Calculated properties

Q: What does r²SCAN+rVV10 give for the reaction GeH2(g) → GeH2* (addition to dangling bonds; the Ge atom bridges the two sites) at the two atoms of one dimer (bare Si and bare Si) on otherwise hydrogen-terminated Si(001) 2x1 surface (cell cross-section 2.36 nm² parallel to the surface) (remark: this method missed its lab check on barriers; no saddle was found; the barrier from the intact adsorbed state is unknown)?
A: The Ea (relative to the path's starting point) is 0.00 eV.

Task: estimate the HSE06-D3(BJ)//r²SCAN+rVV10 with a ωB97M-V cluster correction result for the etch step (*N)SiF3 + H2O(g) → *NH + SiF3(OH)(g) (H2O breaking the last Si-N back bond; once the site has reacted with 2 HF) on β-Si3N4(0001) slab capped with 6.0 OH/nm² and 6.0 NH/nm² (computational cell spanning 1.50 nm² in the surface plane) (remark: r2SCAN+rVV10 missed its lab check on barriers; the surface is metastable, as it has a lower form).
Answer: activation energy from the adsorbed state 1.63 eV, E(TS) − E(separated reactants) 1.07 eV and backward activation energy Ea,b (adsorbed products as reference) 2.15 eV

Q: What does rev-vdW-DF2//r²SCAN+rVV10 give for the reaction O-SiCl3* + H2O + H2O → O-SiCl2(OH)* + HCl + H2O (co-reactant's ligand exchange; following O-H* + SiCl4 → O-SiCl3* + HCl; the grafted Si is bonded to one O of the surface) on α-cristobalite SiO2(101) with 4.9 Q3 silanols (single Si-OH) per nm² (cell cross-section 1.63 nm² parallel to the surface) (remark: r2SCAN+rVV10 missed its lab check on barriers; a higher saddle may lie on the way)?
A: The activation energy from the adsorbed state is 0.64 eV, the apparent activation energy (TS relative to the separated reactants) is -0.78 eV, the reverse activation energy from an intermediate is 0.46 eV and the overall reaction barrier, maximum energy rise from any state to a subsequent state, including product desorption is 1.33 eV.

Task: estimate the RPBE//r²SCAN+rVV10 result for the reaction O-H* + MoF6 → O-MoF5* + HF (first ligand exchange) on hydroxylated monoclinic HfO2(-111), with 2.3 terminal OH and 2.3 bridging OH per nm² (1.31 nm² cell) (remark: r2SCAN+rVV10 missed its lab check on barriers; other bonds change too).
Answer: activation energy from the adsorbed state 0.29 eV, apparent activation energy (TS relative to the separated reactants) 0.05 eV and energy barrier of the reverse surface reaction, from adsorbed products 0.57 eV

Q: What does r²SCAN+rVV10 give for the reaction Cl* + H* → HCl(g) (recombinative desorption) at neighbouring atoms of two dimers in one row (Si-Cl and Si-H) on Si(001)-2×1 with H background coverage around the reaction site and one Ge atom just beneath that site (cell cross-section 2.36 nm² parallel to the surface) (remark: this method missed its lab check on barriers; the products lie above the transition state)?
A: The forward reaction barrier, Ea,fwd is 3.00 eV and the overall reaction barrier, maximum energy rise from any state to a subsequent state, including product desorption is 3.18 eV.